DFT results

1. Ba2IrCu (space group R3m, no. 160), gold-on-copper substitution, 1 out of 7: MVS density of states within about 0.4 eV of the Fermi level 0.650 states/eV per atom
2. ScNi2Pt2Au (space group Imm2, no. 44): r2SCAN mean distance from Pt to its 6 nearest neighbours 2.550 Å
3. Sb4AsTe7 (space group P-3m1, no. 164): HSE06+D3(BJ) formation energy -0.06 eV/atom
4. Hf3Ta2Ga3 (space group P63/mcm, no. 193), silicon-on-gallium substitution, 1 out of 12: PBEsol substitution energy -1.03 eV